DFT results

the H-transfer step from adsorbed CCHC(C)CHO to the Ru(10-11) surface, CCHC(C)CHO* → CCHC(C)CO* + H* was studied in harmonic transition-state theory on optB88-vdW//rev-vdW-DF2 (remark: the same calculation in rev-vdW-DF2 missed its lab check on barriers), where its log₁₀ of the forward rate constant kf (s⁻¹) at 200 °C equals 5.3, its log₁₀ of the forward rate constant kf (s⁻¹) at 300 °C equals 6.7, its log₁₀ of the forward rate constant kf (s⁻¹) at 400 °C equals 7.7 and its common logarithm of the rate constant of the back reaction in s⁻¹ per site, at 300 °C and unit coverages equals 6.6.
BaSnZn [P63/mmc] (r2SCAN-relaxed structure) was studied in LAK + Boltzmann transport with a constant relaxation time (remark: the same calculation in r2SCAN missed its lab check on Hall coefficients for a constant mean free path; the mean Hall coefficient's sign depends on the scattering that is assumed; so anisotropic that a polycrystal's value can lie far from the mean), where its ordinary low-field Hall coefficient RH for B ∥ a at 295 K (negative for electrons) equals 37.7 ×10⁻¹⁰ m³/C, its ordinary weak-field Hall coefficient at 295 K with the field along the c axis (negative for electron-like carriers) equals 172 ×10⁻¹⁰ m³/C and its ordinary RH at 295 K (low-field limit, directional average, negative if electron-like) equals 82.6 ×10⁻¹⁰ m³/C.
Cu diffusing by the vacancy mechanism in Nb [Im-3m] (on the Nb sublattice, in a pair with one Nb vacancy) was studied in r²SCAN, where its net Bader charge of the Cu atom in the transition state equals -0.66 e, its transition-state copper magnetic moment equals 0.0 Bohr magnetons, its relaxation volume at the saddle point equals -11.9 Å³ and its minimum Cu-Nb distance at the transition state equals 2.75 angstrom.
Within transition-state theory on rev-vdW-DF2//r2SCAN+rVV10 (no better than guessing on published processes), the initial uptake of tricarbonyl(trimethylenemethane)ruthenium after the inhibitor (dimethylamino)trimethylsilane (100 Pa; a layer with a one-molecule gap in each cell wherever it stays) on bare ruthenium (0001) substrate compared with a beta-Si3N4 (0001) substrate exposing 6.0 OH and 6.0 NH sites per nm² (partial pressure of the precursor: 10 Pa) (remark: this method missed its lab check on sticking probabilities; first steps on ideal surfaces, not a film's selectivity; the limits are for a further step that takes 1 s or no time; the slab has a lower form; this approach missed its lab check on selectivity; uptake on Ru(0001) may be too high; uptake on hydroxylated Si3N4 is rough) is found to have a log₁₀ of uptake rate on Ru(0001) over hydroxylated Si3N4 (lower limit, 250 °C) of 12.7, a log₁₀ of uptake rate on Ru(0001) over hydroxylated Si3N4 (lower limit, 350 °C) of 11.5, an upper limit of lg of the ratio of uptake rates, Ru(0001) over hydroxylated Si3N4, at 250 °C of 15.2 and an upper limit of lg of the ratio of uptake rates, Ru(0001) over hydroxylated Si3N4, at 350 °C of 13.5.
Within r2SCAN+rVV10, a shorted capacitor of tetragonal (P4mm) KNbO3 (001) between Pd(001) electrodes (17 cation planes thick, ending in NbO2, fcc Pd strained to fit the film, abrupt single-domain model) (remark: not checked against measurements) is found to have a principal strain ε_min of the electrode constrained to the film lattice (negative if compressive) of 1.8 % and a higher principal epitaxial strain of the electrode on the film (tensile positive) of 1.8 %.
SiMe2(NMe2)2 adsorbed on amorphous InGaZnO4 with 6.9 OH per nm² (not dissociated, surface concentration 0.86E14 cm-2) was studied in r2SCAN+rVV10 (remark: one small patch, and a learned potential made the glass; the surface is metastable, as it has a lower form; a bond of the surface opens), where its min. d(N–Zn), adsorbate N to surface Zn equals 2.13 angstrom, its smallest H-acceptor separation among surface-donated O-H···N hydrogen bonds equals 1.73 angstrom, its largest Si-N bond length change upon adsorption equals 0.092 angstrom, its largest C-N bond length change upon adsorption equals 0.045 angstrom and its largest Si-C bond length change upon adsorption equals -0.021 angstrom.
Within DD-r2SCAN, a Ta interstitial defect (Ta_i) in Si-I (spin state with total moment 2 μB for defect charge +1 and 1 μB for defect charge 0) (remark: the spin is unsure; such barriers missed their lab check, and real ones can be far lower) is found to have a Marcus barrier height for electron trapping at the defect with charge +1 of 0.72 eV and an activation barrier for capture of a hole at charge 0, Marcus model of 0.83 eV.
Si-Ge bond breaking by H2O in the water-solvated Si(GeH3)2(OH)-GeH3 cluster model of SiGe (pure water, 3 explicit water molecules added, via the associative pathway) was studied in LC-ωPBE-D3(BJ)/SMD//B3LYP-D4 (remark: this method missed its lab check; the change with temperature is unreliable; a lower path may exist; ωB97M-V's barriers for Ge and SiGe are far above those from measured etch rates), where its decadic logarithm of the Eyring–Polanyi rate per bond in s⁻¹ at 80 °C in neat water equals -3.4 and its decadic logarithm of the Eyring–Polanyi rate per bond in s⁻¹ at 160 °C in neat water equals -2.0.